formula	symmetry	method	remark	formation energy [eV per atom]
InGaAsSb	R3m	DFT (PBE)	doubtful: it includes the strain energy of another functional's geometry	-0.18
Cr₅Na₄O₁₂	P-3	PBE+U	-	-1.96
FeVLi₂S₄	C2/m	DFT (PBEsol)	-	-0.96
TiFeLiO₄	Imma	PBE+U	-	-2.63
CoRu	Pm-3m	SevenNet-l3i5 (machine-learned potential)	-	0.17
AuSb₂GaSe₅	P3m1	PW91	doubtful: it includes the strain energy of another functional's geometry	-0.21
Ba3TaZr2O9	P4/mmm	SevenNet-0 (machine-learned potential)	-	-3.16
FeReAs	P-62m	DFT (r2SCAN)	doubtful: it includes the strain energy of another functional's geometry	0.29
WTaN₂	Pmm2	PET-MAD-S 1.6 (machine-learned potential)	-	-0.75
Sn₃HfS₇Se	Pm	optB88-vdW	-	-0.76
VFePd3Ni3	P-4m2	SevenNet-l3i5 (machine-learned potential)	-	-0.10
NbTa₄C₅	R-3m	DFT (PBE)	-	-0.64
MoSnS₄	P-6m2	PBE+D3(BJ)	-	-0.52
GaPbO2	P63/mmc	MACE-MPA-0 (machine-learned potential)	-	-1.07
GaIrLi₂	F-43m	rev-vdW-DF2	-	-0.38
Ca2TiNbSe6	P-3m1	DFT (PBE)	-	-1.15